Q: What does HISS give for a (110)-oriented film of Co2PtAl3 (about 8 Å thick (on the ordered crystal's own axes))?
A: The theoretical bandgap is 0.0 eV.

Q: What does HSE12s give for the BaRh4Sn6(001) surface (space group I-42m, no. 121) (4.8 Å film)?
A: The theoretical bandgap is 0.0 eV.

Q: What does r2SCAN give for the (101) surface of TiFe3Al2 (space group P4/mmm) (10.9 Å film) (remark: doubtful)?
A: The theoretical bandgap is 0.0 eV.

Task: estimate the mBEEF result for the SrZnGa(11-20) surface (space group P63/mmc, no. 194) (9.1 Å film).
Answer: theoretical bandgap 0.0 eV

Task: estimate the HSE06 result for the Ti5AuIn4(101) surface (space group P4/mmm, no. 123) (11.7 Å film).
Answer: theoretical bandgap 0.0 eV

Q: What does HSE06 give for Lu2V3O8 (space group C2/m)?
A: The theoretical bandgap is 1.7 eV.

Q: What does AM05 give for Sc5SiSe4 (space group I4/m)?
A: The theoretical bandgap is 0.0 eV.

Q: What does SCAN+rVV10 give for the Pt2AgZn2(100) surface (space group P4/mbm, no. 127) (11.0 Å film)?
A: The theoretical bandgap is 0.0 eV.

Task: estimate the PBEsol result for the La2YSb2(101) surface (space group P4/mbm, no. 127) (7.7 Å film).
Answer: theoretical bandgap 0.0 eV

Task: estimate the rev-vdW-DF2 result for MgNiIn (space group Pnma, no. 62).
Answer: theoretical bandgap 0.0 eV

Task: estimate the MS1 result for Ni6In2SnSb (space group P-6m2, no. 187).
Answer: theoretical bandgap 0.0 eV

Task: estimate the MS-PBEl result for the (010) surface of GaAl3N2P2 (space group Cm) (8.6 Å film).
Answer: theoretical bandgap 1.5 eV

Q: What does r2SCAN give for the BaH4O2Br2(001) surface (space group C2/c, no. 15) (3.8 Å film)?
A: The theoretical bandgap is 4.9 eV.

Task: estimate the HSE06 result for the (001) surface of Ag2CuIn4 (space group C2/m) (5.4 Å film).
Answer: theoretical bandgap 0.0 eV

Task: estimate the HSE06 result for the (100) surface of TeO2 (space group Ima2) (10.4 Å film) (remark: doubtful: the cells may differ in a second way, such as a distortion that only some of them made, so their differences needn't come from the stated change).
Answer: theoretical bandgap 3.7 eV
Experiment gives bulk TeO2 (amorphous) an optical gap of 3.79 eV (bulk glass).

Task: estimate the HSE12s result for the Y6GeTe3Se2(010) surface (space group C2/m, no. 12) (12.4 Å film).
Answer: theoretical bandgap 0.0 eV